Formula  System  Method  Remark  Isotropic component of the ⁹¹Zr hyperfine tensor [MHz]
monoclinic O₂Zr  Ti at the Zr position complexed with Si at the Zr position, charge -1, spin 1/2, about C1 symmetry, nucleus: Zr with 7 O at 2.06 to 2.29 Å, 3.34 Å from the atom with the most spin  r²SCAN on HSE06 geometries  hardly checked against measurements for such a metal; the isotropic part is numerically unsure by about 3 MHz; the isotropic part lacks core polarization; in a test radical the isotropic part was over 25% off the all-electron value  -4.09